First-principles data

[GGA-PBEsol] rhombohedral Al₄Hf₃C₆ (space group R-3m), -2.25% biaxial strain in the (0001) plane: lattice parameter a = 3.227 angstrom, c = 49.15 angstrom, density = 8.041 g cm⁻³, mean nearest-neighbour distance = 2.081 angstrom, minimum first-shell distance around Al = 1.895 angstrom, longest Al bond length in the first coordination shell = 2.213 angstrom
[LDA] simple cubic Si, -2% biaxial strain in the (111) plane: electronic DOS in a window of about ±0.2 eV centered on the Fermi energy = 0.405 states/eV per atom, avg. Fermi velocity vF = 13.34 10⁵ m/s, strain-induced change in total energy = 3.033 meV/atom, ⟨σ∥⟩ (tension positive) = 0.163 GPa
[PET-OMat-S (machine-learned potential)] hexagonal Hf₆NiSb₂ (space group P-62m), -1% biaxial strain in the (0001) plane: strain-induced change in total energy = 2.243 meV/atom, ⟨σ∥⟩ (tension positive) = -1.626 GPa
[r²SCAN] tetragonal MnPtAs (space group P4₂/mmc) (remark: doubtful): E_form = -0.41 eV atom⁻¹
[MACE-MPA-0 (machine-learned potential)] trigonal CaTiO₂Se (space group P3m1): cell volume per atom = 15.2 A^3/atom
[GGA-PBE] Cu2Ge (space group P63/mmc), at 6 GPa: electronic DOS in a window of about ±0.2 eV centered on the Fermi energy = 0.278 states/eV per atom
[GFN1-xTB (tight binding)] PtSe₂, 2D sheet, +2.4% uniaxial strain in its plane, at right angles to a shortest lattice vector (remark: doubtful): conduction-band effective mass = 0.45 m_0
[PET-OMat-S (machine-learned potential)] trigonal ordered HgS₀.₅Se₀.₅ (space group P3m1), +2% uniaxial strain along [0001]: cell volume per atom = 29.1 A^3/atom